{"compound": "ordered Nb0.5Ta0.5Si(010)", "space_group": "Amm2", "system": "8.2 Å film", "method": "PBE", "density of states N(E) averaged over approximately EF ± 0.2 eV [states/eV per atom]": 0.470}